According to r²SCAN+rVV10, the reaction Hf-O + NH3 → Hf-NH2 + H-O of one molecule with one Hf-O bond in HfSiO₄ (amorphous) (at one 2.07 Å bond picked as typical, with the attacked Hf bonded to 6 O, and the leaving O to 1 Si and 2 Hf at angles of 100° and 141° to the bond) (remark: a learned potential made the glass) has a ΔZPE of the pre-reaction complex (vs. free molecule + bare glass) of 0.18 eV.

According to RPBE//rev-vdW-DF2, MoF adsorbed on Mo(110) precovered with 3.6 F per nm² (1.12 nm² cell) (remark: the same calculation in rev-vdW-DF2 missed its lab check on clean surfaces) has a formation energy with Mo(s), HF(g) and H₂(g) as reference states of -0.34 eV and a shift in adsorption energy vs. the clean surface (positive if weaker) of 0.00 eV.

According to r²SCAN on HSE06 geometries, N on O's site in HfZrO4 (Pc) (polar orthorhombic phase, Hf and Zr in alternate (001) planes, charge +2, spin 1/2, on the O site with 2 Hf and 1 Zr at a mean 2.11 Å, about C1 symmetry, nucleus: O with 2 Hf at 2.12 to 2.28 Å and 2 Zr at 2.16 to 2.20 Å, 2.52 Å from the atom with the most spin) (remark: in a test radical the isotropic part was over 25% off the all-electron value) has an isotropic hyperfine parameter a for ¹⁷O of -5.79 MHz and an axial component of the ¹⁷O hyperfine tensor, (A∥ − A_iso)/2 of -2.80 MHz.

According to r²SCAN, an interstitial F atom in zinc-blende Si₀.₅Ge₀.₅ (an ordered alloy, in its lowest form at each charge) (remark: the same atoms are lower as another defect; not checked against measurements) has a V_rel (q = +1, EF = VBM) of 16.1 Å^3, a V_rel (q = +1, EF = CBM) of 13.3 Å^3, a linear strain dependence of the formation energy under in-plane biaxial tension on (001), defect charge +1, Fermi level pinned at the valence band edge of -110 meV/%, a dE_f/dε for uniaxial stress ∥ [110] (ε > 0 in tension, q = +1, EF = E_VBM, min. over orientations) of -96 meV/% and a maximum strain derivative of the defect formation energy over orientations, uniaxial tension along [110], charge state +1, Fermi level at the VBM of -10 meV/%.

At the r²SCAN+rVV10 level, a Si dangling bond (backed by two Si and one Ge, a model of the Pb1 centre) near the interface of SiO₂ on Si₀.₇₅Ge₀.₂₅(001) strained to the silicon lattice (1.0 Å into the Si0.75Ge0.25 from interface 1, total charge 0, reaction: Si• + HF → Si-F + H) (remark: one path at one site in one model; a route with other bond changes is lower; an end point may not be fully relaxed; more than one step, with one saddle converged; not checked against measurements) shows an energy of the transition state relative to the final state of 1.12 eV.

At the optB88-vdW//rev-vdW-DF2 level, CCHCHCHCH(C)O/Ru(101̄1) (remark: the same calculation in rev-vdW-DF2 missed its lab check) shows an E_form (ref. CH₄(g), H₂O(g), H₂(g)) of 5.45 eV.

At the rev-vdW-DF2 level, solid Al(C7H13N2)(Me)2 (C7H13N2 has SMILES CN=C(C)C=C(C)[N-]C) (molecular crystal, space group Pmmn, 2 formula units per primitive cell) shows a density of 1.126 g/cc, a shortest lattice parameter of 7.383 Å, an intermediate lattice parameter of 7.988 Å, a longest lattice parameter of 9.112 Å and a lowest optical phonon frequency at q = 0 of 19 cm^-1.

At the PBE0-D3(BJ) level, the gas-phase reaction In(OiPr) → In + OiPr (remark: not checked against measurements; spin-orbit coupling is treated only roughly) shows a bond dissociation enthalpy, ΔH_298 of 324.1 kJ mol⁻¹ and an entropy of reaction at 298 K and 1 bar of 114 J/(mol K).

According to ωB97M(2)//PBE0-D3(BJ), the gas-phase reaction BCl2(NH2) → BCl2 + NH2 (remark: not checked against measurements) has a bond dissociation enthalpy, ΔH_298 of 572.4 kJ mol⁻¹.

At the HSE06-D3(BJ)//r²SCAN+rVV10 level, trimethylamine adsorbed on amorphous Si₃N₄ surface with 4.3 NH₂ nm⁻² and 4.3 NH nm⁻² (1.16 nm² cell) (remark: not checked against measurements; one patch of a glass that a learned potential made; the slab has a lower form) shows a molecular adsorption energy, E(surface + molecule) − E(surface) − E(molecule) of -0.62 eV.

At the ωB97M-V//ωB97X-D3(BJ) level, the dissociative attachment process e + AsO₂F → O⁻ + AsOF in the gas phase (remark: not checked against measurements) shows a thermochemical reaction threshold ΔE(0 K) of 1.01 eV.

According to B2GP-PLYP-D3(BJ)//ωB97X-D3(BJ), the gas-phase electron–WF(OH) collision process yielding the W(OH)⁺ fragment ion, a neutral F atom and 2 free electrons (remark: not checked against measurements; a ground state's spin is unsure) has a thermochemical reaction threshold ΔE(0 K) of 13.77 eV.

According to HSE06, an interstitial H atom in rutile titanium dioxide (charge 0, spin 1/2, about C1 symmetry, nucleus: Ti with 6 O at 1.97 to 2.12 Å, with the most spin) (remark: hardly checked against measurements for such a metal; much of the isotropic part may be the PAW potential's error; the orbital term is left out, and may be large) has a principal value of A(⁴⁷Ti) with the smallest magnitude of 14.1 MHz, a ⁴⁷Ti hyperfine matrix eigenvalue with the second-largest absolute value of 23.5 MHz, a principal titanium-47 hyperfine parameter of greatest magnitude of 60.9 MHz and a core-polarization contribution to the ⁴⁷Ti isotropic hyperfine coupling of 49.8 MHz.

At the PBEsol level, NdLuO₃ perovskite (stress-free, space group Pnma, pseudocubic axes a ≤ b ≤ c) (remark: not checked against measurements) shows an average bond angle at the anions bridging octahedra of 140.2 deg and a maximum lattice angle deviation from 90° of 2.5 deg.

According to r²SCAN+rVV10, one Au atom on free-standing monolayer h-BN with a four-atom hole (one B and its three neighbours) (where it lands, in a periodic sheet of 68 atoms) has an energy of the highest occupied state referenced to the atom-side vacuum level of -4.06 eV and an E_LUMO − E_vac (atom side) of -2.54 eV.

At the PBE0-D3(BJ) on r²SCAN+rVV10 geometries level, the reaction Ge-O + H2O → Ge-OH + H-O of one molecule with one Ge-O bond in GeO₂ (amorphous) (at one 1.75 Å bond picked for a low transition state, with the attacked Ge bonded to 4 O, and the leaving O to 2 Ge at an angle of 126° to the bond) (remark: a learned potential made the glass) shows a theoretical band gap Eg at Γ of the pristine host (no molecule present) of 6.01 eV, a theoretical reactant-state energy gap of the cell at the Gamma point (molecule alongside) of 5.72 eV, a theoretical Γ-point band gap of the cell at the transition state of 5.97 eV and a theoretical cell bandgap at the Γ point after the reaction of 5.81 eV.

According to r²SCAN on r²SCAN+rVV10 geometries, a freestanding ZrO₂ membrane with (010) faces and 6 cation layers, derived from the polar oIII polymorph (Pca2_1) (polar axis c, with 4 H2O taken up on each face per 27 Å² cell) (remark: not checked against measurements; some molecules are loosely bound and turn easily; sensitive to the arrangement of H) has a magnitude of the vacuum-level offset between the two faces of 1.47 eV.

According to r²SCAN+rVV10, dysprosium- and tantalum-doped TiO₂ anatase (1 Dy and 1 Ta in place of titanium in 8 formula units) (lowest arrangement found, stress-free, space group P1) (remark: not checked against measurements) has an average distance from Ti to its bonded neighbors of 1.939 Å, a minimum Ti bond distance d_min of 1.792 Å, an ECN of Ti of 5.7, a maximum Ti displacement from the ideal position of 0.29 Å, an average distance from Dy to its bonded neighbors of 2.213 Å and a minimum Dy bond distance d_min of 2.138 Å.

At the r²SCAN + a Boltzmann size-effect model level, rhombohedral Pd₃Ca₂Ge (R3̄m, No. 166) (averaged over orientations, single crystal with fully diffuse surfaces) (remark: not checked against measurements; its bulk resistivity comes from a calculation that missed its lab check) shows a thin-film resistivity at 295 K and 5 nm thickness of 36.4 μΩ cm, a thin-film resistivity at 295 K and 10 nm thickness of 26.0 μΩ cm, a thin-film resistivity at 295 K and 20 nm thickness of 20.2 μΩ cm and a thin-film resistivity at 295 K and 50 nm thickness of 16.6 μΩ cm.

According to HSE06-D3//r²SCAN+rVV10, AlMe3 adsorbed on fluorinated bixbyite Y2O3(111), with 9.3 F per nm² (coverage 0.52 per nm², intact) (remark: not checked against measurements; one of several forms of this termination) has an adsorption energy relative to ½ Al2Me6 of -1.77 eV.

At the ωB97M-V//ωB97X-D3(BJ) level, the gas-phase reaction Si(CH3)2(N(CH3)2)2 + Si(NH2)4 → Si(CH3)2(NH2)(N(CH3)2) + Si(NH2)3(N(CH3)2) (second reactant: a molecular model of an amino group; surface modeled: silicon nitride) (remark: not checked against measurements; one step's saddle wasn't found in DFT) shows a relative enthalpy ΔH of the singlet TS in step 1 of 2 at 298 K (separated reactants as zero) of 108.1 kJ mol⁻¹.

At the rev-vdW-DF2 on r²SCAN+rVV10 geometries level, the reaction Hf-O + H2O → Hf-OH + H-O of one molecule with one Hf-O bond in Hf₂Si₂O₅N₂ (amorphous) (at one 2.36 Å bond picked as typical, with the attacked Hf bonded to 6 O and 1 N, and the leaving O to 3 Hf at angles of 91° and 124° to the bond) (remark: not checked against measurements; a learned potential made the glass; the search is unsure in glasses with a metal) shows an E(pre-reaction complex) − E(empty glass) − E(free molecule) of -0.16 eV.

According to ωB97M-V/SMD//B3LYP-D4, the aqueous cleavage of the P-O bond of PO(OH)2-OSi(OH)3 (a cluster model of phosphosilicate glass) by F⁻ (3 further explicit waters, etchant at 1 mol/L, associative path) (remark: this method missed its lab check) has a reactant-complex free energy at 25 °C, referenced to the free reactants of -32.8 kJ mol⁻¹, a ΔG at 25 °C from the separated reactants to the first transition state (P–F bond formation with hydrogen transfer) of 73.3 kJ mol⁻¹, a ΔGIM relative to the sum of the isolated reactants (adduct intermediate, T = 25 °C) of 59.3 kJ mol⁻¹, a Gibbs free energy of TS2 (P–O bond cleavage with H transfer) relative to the separated reactants at 25 °C of 76.2 kJ mol⁻¹ and a Gibbs energy ΔG of the post-reactive complex relative to the reactants at infinite separation (25 °C) of -32.5 kJ mol⁻¹.

According to PBE0-D3(BJ), gaseous Zn(NEt2)2 has a dipole moment of 0.01 D, a HOMO level of -5.58 eV, a theoretical HOMO-LUMO separation of 5.37 eV, an E_ZPE of 723.9 kJ mol⁻¹, a standard molar entropy S°_m(298 K) of 520 J/(mol K) and a harmonic ν̃ of the most intense IR band of 2941 cm^-1.